Simulation summary

According to Ziman's formula (on r2SCAN's electron-phonon coupling, with PBEsol's spin-orbit correction), tetragonal ZrTa4N (I4/mmm, No. 139) (spin-orbit: if heavy) has a rise of the phonon-limited resistivity with temperature at 300 K in r2SCAN, with any correction for spin-orbit coupling of 0.362 % per K.
At the Ziman's formula (on r2SCAN's electron-phonon coupling, with PBEsol's spin-orbit correction) level, Hf6ON2 (P-31m) (spin-orbit: if heavy) shows a rise of the phonon-limited resistivity with temperature at 300 K in r2SCAN, with any correction for spin-orbit coupling of 0.396 % per K.
At the Ziman's formula (on r2SCAN's electron-phonon coupling, with PBEsol's spin-orbit correction) level, Y2IrGe (P21/m) shows a rise of the phonon-limited resistivity with temperature at 300 K in r2SCAN, with any correction for spin-orbit coupling of 0.348 % per K.
According to Ziman's formula (on r2SCAN's electron-phonon coupling, with PBEsol's spin-orbit correction), tetragonal Rh5Pt4 (I4/mmm, No. 139) has a rise of the phonon-limited resistivity with temperature at 300 K in r2SCAN, with any correction for spin-orbit coupling of 0.360 % per K.
At the Ziman's formula (on r2SCAN's electron-phonon coupling, with PBEsol's spin-orbit correction) level, hexagonal TaReSi (P-62m, No. 189) shows a rise of the phonon-limited resistivity with temperature at 300 K in r2SCAN, with any correction for spin-orbit coupling of 0.358 % per K.
According to Ziman's formula (on r2SCAN's electron-phonon coupling, with PBEsol's spin-orbit correction), orthorhombic TiWB3 (Cmcm, No. 63) (spin-orbit: if heavy) has a rise of the phonon-limited resistivity with temperature at 300 K in r2SCAN, with any correction for spin-orbit coupling of 0.453 % per K.
According to Ziman's formula (on r2SCAN's electron-phonon coupling, with PBEsol's spin-orbit correction), tetragonal Y3Zr2Sb3 (P4/mmm, No. 123) (spin-orbit: if heavy) has a rise of the phonon-limited resistivity with temperature at 300 K in r2SCAN, with any correction for spin-orbit coupling of 0.353 % per K.
According to Ziman's formula (on r2SCAN's electron-phonon coupling, with PBEsol's spin-orbit correction), Hf2O (Pnnm) has a rise of the phonon-limited resistivity with temperature at 300 K in r2SCAN, with any correction for spin-orbit coupling of 0.383 % per K.
According to Ziman's formula (on r2SCAN's electron-phonon coupling, with PBEsol's spin-orbit correction), Sc3TaRu4 (I4/mmm) has a rise of the phonon-limited resistivity with temperature at 300 K in r2SCAN, with any correction for spin-orbit coupling of 0.370 % per K.
According to Ziman's formula (on r2SCAN's electron-phonon coupling, with PBEsol's spin-orbit correction), orthorhombic TiTa6Mo5 (Cmmm, No. 65) has a rise of the phonon-limited resistivity with temperature at 300 K in r2SCAN, with any correction for spin-orbit coupling of 0.366 % per K.
According to Ziman's formula (on r2SCAN's electron-phonon coupling, with PBEsol's spin-orbit correction), trigonal Sc2HfN3 (P-3m1, No. 164) has a rise of the phonon-limited resistivity with temperature at 300 K in r2SCAN, with any correction for spin-orbit coupling of 0.491 % per K.
According to Ziman's formula (on r2SCAN's electron-phonon coupling, with PBEsol's spin-orbit correction), hexagonal Sc3IrAl3Ge2 (P-62m, No. 189) (spin-orbit: if heavy) has a rise of the phonon-limited resistivity with temperature at 300 K in r2SCAN, with any correction for spin-orbit coupling of 0.380 % per K.
According to Ziman's formula (on r2SCAN's electron-phonon coupling, with PBEsol's spin-orbit correction), trigonal Hf3C2N (P-3m1, No. 164) has a rise of the phonon-limited resistivity with temperature at 300 K in r2SCAN, with any correction for spin-orbit coupling of 0.480 % per K.
At the Ziman's formula (on r2SCAN's electron-phonon coupling, with PBEsol's spin-orbit correction) level, MnP-type RhSb shows a rise of the phonon-limited resistivity with temperature at 300 K in r2SCAN, with any correction for spin-orbit coupling of 0.354 % per K.
At the Ziman's formula (on r2SCAN's electron-phonon coupling, with PBEsol's spin-orbit correction) level, fluorite-type PtGa2 shows a rise of the phonon-limited resistivity with temperature at 300 K in r2SCAN, with any correction for spin-orbit coupling of 0.347 % per K.
At the Ziman's formula (on r2SCAN's electron-phonon coupling, with PBEsol's spin-orbit correction) level, tetragonal W2AlB2 (P4/mbm, No. 127) shows a rise of the phonon-limited resistivity with temperature at 300 K in r2SCAN, with any correction for spin-orbit coupling of 0.435 % per K.